{"formula": "the reaction cyclo[C(C(CH2)2)CH(O)CHC(CH)CHCH]* → cyclo[C(C(CH2)2)CH(O)CHC(C)CHCH]* + H* on Ru(0001)", "xc": "rev-vdW-DF2", "d(C–H) at the transition state for the bond being cleaved [Å]": 1.60, "TS imaginary mode frequency with a frozen slab (absolute value) [cm^-1]": 817, "net adsorbate charge at the transition state from Bader analysis [e]": -1.46, "zero-point energy contribution to the forward activation barrier [eV]": -0.12}